Computed values

## In4AsPSb2 [Pm], 1 + 1 superlattice
r²SCAN results
calculated density: 5.400 g/cm3
mean nearest-neighbour distance: 2.655 angstrom
unit-cell parameter a: 7.690 angstrom
b-axis length: 4.444 angstrom
c-axis length: 7.712 angstrom
β (conventional cell): 109.4 deg

## TiClF [P63/mmc]
LDA results
formation energy from the elements: -2.12 eV per atom

## BiSbSe3, sheet, two layers, parallel, Se over Sb
PBEsol+D3 results
remark: doubtful
ionisation energy: 5.51 eV

## Al2Ga2SbAs3 [P3m1], 2 + 2 superlattice
PET-MAD-S 1.6 (machine-learned potential) results
formation energy from the elements: -0.44 eV per atom

## CsSnBr2Cl [P4/mmm]
GGA-PBEsol results
formation energy from the elements: -1.40 eV per atom

## TaNbCN [P3m1, #156]
GGA-PBEsol results
calculated E$_{gap}$: 0.00 eV

## Al3PAs2 [Imm2]
MACE-MPA-0 (machine-learned potential) results
average volume per atom: 22.4 Å3/atom

## PdPtGeSi [P2$_1$, #4], 2 + 2 superlattice
revPBE results
remark: doubtful: it includes the strain energy of another functional's geometry
formation energy from the elements: -0.50 eV per atom

## SnSSe, sheet, two layers, parallel, Se over Sn
rev-vdW-DF2 results
calculated E$_{gap}$: 0.60 eV

## L10 NiFe [P4/mmm, #123]
MS2 results
formation energy from the elements: -0.08 eV per atom

## rutile VO2 [P42/mnm]
GGA-PBEsol results
near-Fermi-level density of states (DOS, window half-width ≈ 0.4 eV): 0.538 states/eV per atom
spin polarization around the Fermi energy: 71.43 %
highest spin magnetic moment among all atomic sites: 1.016 Bohr magnetons

## WS$_2$ (tungsten(IV) sulfide) [P6$_3$/mmc, #194]
PET-OMat-S+D3(BJ) (machine-learned potential) results
Voigt–Reuss–Hill shear modulus: 39.41 GPa
E$_{Hill}$: 97.16 GPa
C11: 230.6 GPa
C12: 46.21 GPa
C13: 12.88 GPa
C33: 60.11 GPa
measured: WS2 (P63/mmc): Young's modulus 302.4 GPa (monolayer)

## BiSbTe$_3$, sheet
PBE+D3(BJ) results
ionisation energy: 5.05 eV

## TaS$_2$ (tantalum disulphide), sheet, two layers, parallel, S over S
LDA results
electron work function: 6.26 eV

## Zn$_2$PBr, sheet, two layers, turned 180°, Br over Zn
HSE results
calculated E$_{gap}$: 0.94 eV

## Sn$_2$SSe [P3m1, #156]
GGA-PBEsol results
calculated density: 5.495 g/cm3
mean nearest-neighbour distance: 2.761 angstrom
unit-cell parameter a: 3.958 angstrom
c-axis length: 7.762 angstrom
average distance from Sn to its 6 nearest neighbors: 3.013 angstrom

## InAlSb$_2$ [P3m1, #156]
SCAN results
average volume per atom: 31.6 Å3/atom

## Be$_4$IBr$_6$Cl [Pm, #6], 1 + 1 superlattice
rev-vdW-DF2 results
average volume per atom: 26.7 Å3/atom

## CsRbAu2Te2 [Pmm2], 1 + 1 superlattice
GGA-PBEsol results
remark: doubtful
directional harmonic mean hole mass ⟨1/m$_h$*⟩⁻¹: 0.341 m_e

## In$_2$SeS, sheet, two layers, parallel, S over a hollow
LDA results
calculated minimum direct band gap: 1.062 eV

## Li$_2$BrCl [P$\bar{3}$m1, #164], 3 + 3 superlattice
HSEsol results
calculated E$_{gap}$: 6.05 eV

## Pb$_2$Sn$_2$S$_2$TeSe [Pm, #6], 1 + 1 superlattice
optB88-vdW results
directional harmonic mean hole mass ⟨1/m$_h$*⟩⁻¹: 0.150 m_e

## BiSbSTe2, sheet, two layers, parallel, Te over Te
PBE+D3(BJ) results
unit-cell parameter a: 4.169 angstrom
mean nearest-neighbour distance: 2.961 angstrom
z$_{max}$ − z$_{min}$ of the atomic positions: 17.74 angstrom
centre-to-centre interlayer spacing: 10.76 angstrom

## NaLiTeSe [P3m1, #156], 4 + 4 superlattice
PET-OMAD-S (machine-learned potential) results
average volume per atom: 24.8 Å3/atom

## MgZnSSe [Pm, #6], 2 + 2 superlattice
GGA-PBE results
average distance from Zn to its 4 nearest neighbors: 2.448 angstrom
average distance from Mg to its 4 nearest neighbors: 2.503 angstrom

## Cd2MgZnSeTe3 [Pm], 1 + 1 superlattice
PET-OMat-S (machine-learned potential) results
Voigt–Reuss–Hill shear modulus: 15.33 GPa
E$_{Hill}$: 40.55 GPa
highest Γ-point phonon frequency of the simulation cell: 255.2 1/cm
ν$_{VRH}$: 0.323
speed of sound (longitudinal, polycrystalline): 3.428 km s⁻¹
aggregate shear-wave velocity V$_S$: 1.754 km s⁻¹

## NaAgSe [P4/nmm, #129]
optB88-vdW results
average volume per atom: 22.3 Å3/atom

## CdHgZn$_2$Se$_2$Te$_2$ [Pc, #7], 2 + 2 superlattice
PET-OMat-S (machine-learned potential) results
bulk modulus K: 42 GPa

## PbBr$_2$ (plumbous bromide), sheet, two layers, parallel, Br over a deeper Br
HSE06@PBE results
calculated minimum direct band gap: 3.596 eV

## HgZnTeSe [R3m, #160]
r²SCAN+SOC results
remark: doubtful: it includes the strain energy of another functional's geometry
formation energy from the elements: -0.41 eV per atom

## Tl$_2$AlGaSe$_2$Te$_2$ [R3m, #160], 2 + 2 superlattice
LDA results
calculated E$_{gap}$: 0.00 eV

## In$_4$AlGaSb$_6$ [P3m1, #156], 2 + 2 superlattice
r²SCAN results
remark: doubtful: it includes the strain energy of another functional's geometry
formation energy from the elements: -0.21 eV per atom